Simulation summary

DFT-PBEsol gives orthorhombic antipolar Hf0.5Zr0.5O2 (space group No. 61, Pbca) containing gallium on 6.25% of its cation sites and charge-balancing oxygen vacancies on 1.56% of its O sites (in-plane lattice fixed to the polar phase's (111) plane at +3% biaxial strain, most stable orientation of this phase, one Hf15Zr15Ga2O63 special quasirandom structure) (remark: not checked against measurements) a relative energy ΔE (vs. monoclinic film) of 48.7 meV per formula unit.
DFT-r2SCAN predicts that P42/nmc tetragonal Hf0.5Zr0.5O2 containing 6.25% silicon on the metal sites (in-plane lattice fixed to the polar phase's (111) plane at +2% biaxial strain, most stable orientation of this phase, one Hf15Zr15Si2O64 special quasirandom structure) (remark: the same calculation in r2SCAN+rVV10 missed its lab check; the tetragonal cell is distorted, and is tetragonal only on average) has a relative energy ΔE (vs. monoclinic film) of -40.0 meV per formula unit.
HSE06 on r2SCAN+rVV10 geometries predicts that antipolar o-ZrO2 (Pbca) with Ge substituted at 6.25% of the cation sites (in-plane lattice fixed to the polar phase's (111) plane at +3% biaxial strain, most stable orientation of this phase, one Zr30Ge2O64 special quasirandom structure) (remark: not checked against measurements) has a relative energy ΔE (vs. monoclinic film) of 98.2 meV per formula unit.
r2SCAN+rVV10 predicts that silicon-doped ZrO2 in the polar Pca2_1 phase, Si on 6.25% of cation sites (in-plane lattice fixed to the polar phase's (001) plane at +1% biaxial strain, most stable orientation of this phase, one Zr30Si2O64 special quasirandom structure) (remark: not checked against measurements; the best-oriented polar phase is strongly distorted) has a relative energy ΔE (vs. monoclinic film) of 30.9 meV per formula unit.